Computed values

* AuAgSb (space group F-43m, #216): PBEsol DOS near E<sub>F</sub> (about ±0.2 eV) 0.329 states/eV per atom, average band velocity magnitude at E<sub>F</sub> 9.797 10⁵ m/s, Hill shear modulus 6.09 GPa, Young's modulus (Voigt–Reuss–Hill average) 17.89 GPa, elastic constant C<sub>11</sub> 101.2 GPa, elastic constant C<sub>12</sub> 93.36 GPa
* Mg<sub>4</sub>Au<sub>2</sub>In (space group R-3m, #166): r2SCAN DOS near E<sub>F</sub> (about ±0.2 eV) 0.334 states/eV per atom
* RuRh<sub>2</sub>Pt (space group I4/mmm, #139), (100) surface plane, 7.6 Å thick layer: HSE06 DOS near E<sub>F</sub> (about ±0.2 eV) 1.138 states/eV per atom
* Ti<sub>2</sub>Ni (space group I4/mcm, #140): BEEF-vdW DOS near E<sub>F</sub> (about ±0.2 eV) 1.515 states/eV per atom